Compound  Case  Functional  Remark  Result
reaction RuO(hfac)* → Ru(hfac)* + O* on Ru(0001)  hfac: hexafluoroacetylacetonate  RPBE//rev-vdW-DF2  this method puts whole depositions too far uphill  reaction energy for separately adsorbed reactants and products -0.23 eV
clean (110) facet of Mo  reaction PhNMe2 → C8H10N* + H* (by C-H scission; PhNMe2 = N,N-dimethylaniline), surface cell area 1.12 nm²  optB88-vdW//r2SCAN+rVV10  not checked against measurements  ΔE_rxn (separated reactants → adsorbed products) -3.53 eV